Computed values

Task: estimate the r2SCAN meta-GGA result for the (101) surface of ThZrO4 (P21).
Answer: surface formation energy 1.33 J/m2

Q: What does r2SCAN meta-GGA give for the V₃WRe₅Al (105) surface (#139)?
A: The surface formation energy is 3.74 J/m2.

Q: What does r2SCAN meta-GGA give for the ScNb₂Os₄Al (113) surface (#123)?
A: The surface formation energy is 3.07 J/m2.

Task: estimate the r2SCAN meta-GGA result for the Ti₃Al₇ (001) surface (#115).
Answer: surface formation energy 1.67 J/m2

Q: What does r2SCAN meta-GGA give for the RaHfO₃ (110) surface (#221)?
A: The surface formation energy is 1.50 J/m2.

Q: What does r2SCAN meta-GGA give for the Ca₂NiSi₃ (112̄1) surface (#191) (nonmagnetic calculation)?
A: The surface formation energy is 1.18 J/m2.

Q: What does r2SCAN meta-GGA give for the TaNi₄Be (011̄5) surface (#160) (nonmagnetic calculation)?
A: The surface formation energy is 2.68 J/m2.

Task: estimate the r2SCAN meta-GGA result for the Ti₄Be₂C₅ (011̄4) surface (#164).
Answer: surface formation energy 1.90 J/m2

Task: estimate the r2SCAN meta-GGA result for the SmCu₂Si₂ (102) surface (#139).
Answer: surface formation energy 1.56 J/m2

Task: estimate the r2SCAN meta-GGA result for the (11-2) surface of Sr2Ni2GeP (P21) (no spin).
Answer: surface formation energy 1.05 J/m2

Task: estimate the r2SCAN meta-GGA result for the (20-1) surface of PbY8Ta3O21 (C2).
Answer: surface formation energy 1.21 J/m2

Task: estimate the r2SCAN meta-GGA result for the Zr₃O₃N₂ (010) surface (#8).
Answer: surface formation energy 1.20 J/m2

Task: estimate the r2SCAN meta-GGA result for the WMo₂Ni₃Pd₃ (010) surface (#57) (nonmagnetic calculation).
Answer: surface formation energy 2.37 J/m2

Task: estimate the r2SCAN meta-GGA result for the Li₂NiGe (331) surface (#216) (nonmagnetic calculation).
Answer: surface formation energy 0.96 J/m2

Q: What does r2SCAN meta-GGA give for the Pd₇PtIn₂Al₂ (100) surface (#6)?
A: The surface formation energy is 1.47 J/m2.

Q: What does r2SCAN meta-GGA give for the Y₇Ga₁₆Pb (101̄2) surface (#191)?
A: The surface formation energy is 1.19 J/m2.

Task: estimate the r2SCAN meta-GGA result for the (110) surface of Fe3Co5 (Cmmm).
Answer: surface formation energy 2.77 J/m2

Q: What does r2SCAN meta-GGA give for the ScZr₂Ni₂ (011̄2) surface (#148) (nonmagnetic calculation)?
A: The surface formation energy is 1.71 J/m2.

Q: What does r2SCAN meta-GGA give for the Hf₅Re₃Hg₃ (001) surface (#123)?
A: The surface formation energy is 0.57 J/m2.

Task: estimate the r2SCAN meta-GGA result for the Cs₄Li₄Cu₂Ga₂Se₅S₃ (131̄) surface (#5).
Answer: surface formation energy 0.38 J/m2

Task: estimate the r2SCAN+rVV10 result for the Rb₇SrCe₃GdS₁₂ (131) surface (#3).
Answer: surface formation energy 0.44 J/m2

Q: What does r2SCAN meta-GGA give for the Al₅Mo₇N₁₄ (401) surface (#20)?
A: The surface formation energy is 2.72 J/m2.

Task: estimate the r2SCAN meta-GGA result for the Cs₂Mg₂Mo₃O₁₂ (110) surface (#198) (remark: perhaps lowered by a distortion).
Answer: surface formation energy 0.48 J/m2

Q: What does r2SCAN meta-GGA give for the AlNb₄N₅ (101̄1) surface (#194)?
A: The surface formation energy is 2.78 J/m2.

Task: estimate the r2SCAN meta-GGA result for the (311) surface of Pt5Ga3 (Cmmm).
Answer: surface formation energy 1.38 J/m2

Task: estimate the r2SCAN meta-GGA result for the Ba₂IrO₄ (010) surface (#15).
Answer: surface formation energy 0.60 J/m2

Task: estimate the r2SCAN meta-GGA result for the Mn₃Al (111) surface (#139).
Answer: surface formation energy 1.88 J/m2

Task: estimate the r2SCAN meta-GGA result for the BaInGe₄N₇ (112̄0) surface (#186).
Answer: surface formation energy 1.65 J/m2

Q: What does r2SCAN meta-GGA give for the TbZr₂Ru₃ (110) surface (#123)?
A: The surface formation energy is 2.12 J/m2.

Task: estimate the DFT (PBEsol) result for the Cd₂ZnBeTe₄ (210) surface (#7).
Answer: surface formation energy 0.29 J/m2

Task: estimate the r2SCAN meta-GGA result for the FeV₃N₄ (101̄2) surface (#194).
Answer: surface formation energy 2.60 J/m2

Task: estimate the r2SCAN+U result for the Ca₂MnSnO₆ (001) surface (#14).
Answer: surface formation energy 1.41 J/m2